DFT results

We ran r2SCAN meta-GGA on a neutral Si vacancy (site 4 of 5) in Pt2Ni6Ge3Si5 in Pm (32-atom cell, from the pure elements) and found that its E$_{form}$ is 1.9 eV.
We ran HSE06 hybrid DFT on a neutral Ge vacancy in La2Ni2GeSi in P-6m2 (24-atom cell, from the pure elements) (remark: doubtful: it includes the strain energy of another functional's geometry) and found that its E$_{form}$ is 2.6 eV.
We ran HSE06 hybrid DFT on a neutral Ga vacancy in Mg3Ga in P-6m2 (48-atom cell, Mg-rich) (remark: doubtful: it includes the strain energy of another functional's geometry) and found that its E$_{form}$ is 0.3 eV.
We ran HSE06 hybrid DFT on neutral Y on the Al site in YCu$_{3}$Al$_{2}$ in #63 (24-atom cell, chemical potentials of the pure elements) (remark: doubtful: it includes the strain energy of another functional's geometry) and found that its E$_{form}$ is 2.5 eV.